Computed values

compound	system	method	remark	result
amorphous Ga-Zn oxide (Ga:Zn = 5:1)	O atom (bonded to 1 Ga and 2 Zn; to 1 Ga and 3 Zn without the defect; 1.74 Å from the defect) at an O vacancy holding two H (charge +2; as one H on metal and a hydroxyl; the missing O was bonded to 2 Ga and 2 Zn; nearest metals Ga at 1.8 Å, Zn at 2.2 Å, Ga at 2.3 Å, Zn at 2.5 Å and Ga at 3.2 Å)	HSE06 on r2SCAN geometries	such values missed their lab check; a learned potential made the glass; the sign means little, as η is near 1	¹⁷O C_Q -2.94 MHz
Co/Si-terminated CoSi(100) bearing a Me-amd adlayer	1.17 nm² cell, Me-amd: N,N'-dimethylacetamidinate	r2SCAN+rVV10//rev-vdW-DF2	not checked against measurements; the slab's lower magnetic state isn't used	average formation energy ΔE_form per adsorbed species at 0.9 adsorbates/nm², with gaseous CH4, NH3 and H2 as references 2.80 eV; average formation energy ΔE_form per adsorbed species at 1.7 adsorbates/nm², with gaseous CH4, NH3 and H2 as references 2.84 eV; average formation energy ΔE_form per adsorbed species at 2.6 adsorbates/nm², with gaseous CH4, NH3 and H2 as references 2.87 eV; average formation energy ΔE_form per adsorbed species at 3.4 adsorbates/nm², with gaseous CH4, NH3 and H2 as references 3.20 eV